DFT results

In2GaP3 [#44] / AMSET in r2SCAN / electron mobility at 300 K 2368 cm² V⁻¹ s⁻¹ / μ_p(300 K) 249 cm² V⁻¹ s⁻¹